Crystal; Symmetry; Case; Method; Remark; Result
Mg3Ga; -; (111) thin film, about 12 Å thick, with Al for the outermost Ga; HSE06; -; work function Φ 3.76 eV
Mg4NbRh5; P4/mmm; (101) surface, 12.2 Å film; OFR2; -; work function Φ 3.76 eV
InAl3As3Sb; R3m; (11-20) surface, 6.3 Å film; r2SCAN; -; ionization potential 5.35 eV
Y3ScIn4; #123; (110) surface, 12.9 Å film; HSE12s; -; work function Φ 3.74 eV
Cs2ThCl6; #225; (111) surface, 12.3 Å film; r2SCAN; -; surface energy σ 0.06 J m-2
PdAuIn4; #123; neutral antisite palladium on the gold sublattice (Pd_Au), 24-atom cell; PBEsol; -; density of states N(E) averaged over approximately EF ± 0.4 eV 0.378 states/eV per atom
Y3Sc2InN6; #8; titanium incorporated on the yttrium sublattice (Ti_Y) (site 2 of 3), 1 in 6; LDA; doubtful: it includes the strain energy of another functional's geometry; substitution energy 0.34 eV
CoAsO4; #74; molybdenum incorporated on the arsenic sublattice (Mo_As), 1 in 4; r2SCAN; -; "net μ_spin per cell 1 μ_B; largest local spin magnetic moment μ_spin 0.588 μ_B"
Pt3Ag2; #164; (10-11) surface, 9.4 Å film; HSE06; -; theoretical energy band gap 0.00 eV
LaYCu2Si2; #164; (11-20) surface, 6.2 Å film; PBEsol; doubtful: the cells may differ in a second way, such as a distortion that only some of them made, so their differences needn't come from the stated change; surface energy σ 1.68 J m-2
Co2Pd3Ni; #1; -; PBEsol; -; "density of states N(E) averaged over approximately EF ± 0.4 eV 1.183 states/eV per atom; spin polarization around the Fermi energy -64.52 %; largest local spin magnetic moment μ_spin 1.944 μ_B"
CoNi2Se4; #12; (001) surface, 10.6 Å film; HSE06; -; density of states N(E) averaged over approximately EF ± 0.2 eV 0.478 states/eV per atom
ScBi3S6; #11; -; PET-OMAD-S+D3(BJ) (machine-learned potential); -; bulk modulus B0 59 GPa
Pd3Al; Pm-3m; -; r2SCAN; -; "density of states N(E) averaged over approximately EF ± 0.4 eV 0.692 states/eV per atom; isotropic shear modulus μ (Hill approximation) 53.30 GPa; polycrystalline Young's modulus (Hill) 145.8 GPa; elastic tensor component C11 216.4 GPa; elastic tensor component C12 166.9 GPa; elastic tensor component C44 88.52 GPa"
ordered Al1.75Ga0.25NP; #1; -; PBEsol; doubtful: it relaxed to a cell whose proportions differ from the given one's by over 8%; E_mix (ref. Ga2NP and Al2NP, both Cm) 19.91 meV/atom
Pu2TaRh9; #164; -; r2SCAN; -; "a 5.561 Å; c 6.824 Å; calculated density 14.50 g/cc; mean nearest-neighbour distance 2.757 Å; shortest interatomic contact 2.752 Å"
BaSr5S3I6; #8; -; HSE06+D3; -; mean atomic volume 38.6 Å^3/atom
MnFe2Ni; R-3m; (11-20) surface, 6.1 Å film; HISS; -; theoretical energy band gap 0.00 eV
Cs2BaCd2Se4; C2/m; (010) surface, 6.7 Å film; r2SCAN; -; EA 2.53 eV
Mg2Si2P3As; C2; -; HSE06; -; "theoretical largest gap near EF 1.957 eV; theoretical energy separation between the highest filled and lowest empty states 1.957 eV"
MgCrAlO4; Imma; -; r2SCAN; -; formation enthalpy -2.69 eV/atom
Zr3Co4Ge4; #71; -; PBEsol; -; formation enthalpy -0.72 eV/atom
Y2MnAsO8; I-4m2; -; HSE06; -; "theoretical largest gap near EF 3.244 eV; theoretical energy separation between the highest filled and lowest empty states 3.244 eV; largest local spin magnetic moment μ_spin 1.616 μ_B"
ScZrSnC; P-6m2; P substituting for C, 1 in 8; LDA; -; density of states N(E) averaged over approximately EF ± 0.4 eV 0.359 states/eV per atom